Simulation summary

Calculations on the tetragonal Cs4Au4InBi (103) surface (space group I-4) with DFT-r2SCAN (remark: perhaps lowered by a distortion) yield a surface energy of 0.18 J/m².

With r²SCAN+rVV10, we obtain for the hexagonal CaAuBi (10-12) surface (space group P63/mmc) a surface energy of 0.53 J/m².

With DFT-r2SCAN, we obtain for the trigonal Ti3CrCo6Si2 (01-11) surface (space group P3m1) a surface energy of 2.59 J/m².

With DFT-r2SCAN, we obtain for the tetragonal V2Fe4ZnSi (101) surface (space group P4/mmm) a surface energy of 2.48 J/m².

Calculations on the cubic Nb12Mn3Ru (110) surface (space group Pm-3m) with DFT-r2SCAN yield a surface energy of 2.28 J/m².

With DFT-r2SCAN, we obtain for the (100) surface of gamma-P3N5 (space group Imm2) a surface energy of 1.23 J/m².

With r²SCAN+rVV10, we obtain for the orthorhombic NO2 (210) surface (space group Pnma) a surface energy of 0.18 J/m².

With DFT-PBEsol, we obtain for the orthorhombic FeRhIn6 (101) surface (space group Pmn21) a surface energy of 1.04 J/m².

With DFT-PBEsol, we obtain for the cubic Cr3Co2SiC (311) surface (space group Fd-3m) a surface energy of 3.20 J/m².

With DFT-r2SCAN, we obtain for the (203) surface of Be3SiB2 (space group P42/nmc) a surface energy of 1.61 J/m².

Calculations on the (102) surface of LiZnCo4Mo2N8 (space group P-42m) with DFT-r2SCAN yield a surface energy of 1.47 J/m².

With r²SCAN+rVV10, we obtain for the tetragonal Cu2GeSb2S6 (212) surface (space group P-42c) (remark: perhaps lowered by a distortion) a surface energy of 0.51 J/m².

Calculations on the orthorhombic BaY2Te4 (101) surface (space group Pnma) with DFT-r2SCAN yield a surface energy of 0.57 J/m².

Calculations on the orthorhombic KCN (111) surface (space group Pmmn) with DFT-r2SCAN yield a surface energy of 0.19 J/m².

Calculations on the monoclinic CsAgI2 (100) surface (space group C2/c) with DFT-r2SCAN yield a surface energy of 0.11 J/m².

Calculations on the hexagonal TiVTe2 (11-20) surface (space group P63/mmc) with r²SCAN+rVV10 yield a surface energy of 0.88 J/m².